Simulation summary

At the r²SCAN+rVV10 level, Cs2GeS2Te in C2/m shows an energy separation between the two highest valence bands of 0.22 eV.

At the r²SCAN+rVV10 level, Bi4Ca2PaSc in P2/m shows an energy separation between the two highest valence bands of 0.00 eV.

At the r²SCAN+rVV10 level, AcIPt in P-3m1 shows an energy separation between the two highest valence bands of 0.78 eV.

According to r²SCAN+rVV10, C15H7N3S2 in P21/m has an energy separation between the two highest valence bands of 0.15 eV.

According to DFT (r2SCAN), Lu(CH3ON)2(HCO2)3 in C2 has an energy separation between the two highest valence bands of 0.12 eV.

According to DFT (r2SCAN), Ba4InO8Ta in Cmmm has an energy separation between the two highest valence bands of 0.00 eV.

At the r²SCAN+rVV10 level, fibrous red P in P-1 shows an energy separation between the two highest valence bands of 0.03 eV.

According to r²SCAN+rVV10, (C12H10O4N2)Cl2 in C2 has an energy separation between the two highest valence bands of 0.01 eV.

At the r²SCAN+rVV10 level, CaCd3Br8 in R-3m shows an energy separation between the two highest valence bands of 0.00 eV.

At the r²SCAN+rVV10 level, Se2Zr in P63/mmc shows an energy separation between the two highest valence bands of 0.02 eV.

According to r²SCAN+rVV10, CaHISe in P63mc has an energy separation between the two highest valence bands of 0.00 eV.

According to DFT (r2SCAN), MgP2Si in Pna21 has an energy separation between the two highest valence bands of 0.10 eV.

At the DFT (r2SCAN) level, Ca3GeN3 in R-3 shows an energy separation between the two highest valence bands of 0.92 eV.

At the DFT (r2SCAN) level, F7ScSn in P21 shows an energy separation between the two highest valence bands of 0.05 eV.

At the DFT (r2SCAN) level, K2Pd3S4 in Fddd shows an energy separation between the two highest valence bands of 0.00 eV.

According to DFT (r2SCAN), SnB2S4 in P21/c has an energy separation between the two highest valence bands of 0.00 eV.